Ba4OS3 (space group Pm-3m) was studied in LDA (remark: doubtful: the cell and its end members may not have kept one structure), where its energy of mixing from BaS and BaO in the Fm-3m structure equals 148.5 meV/atom.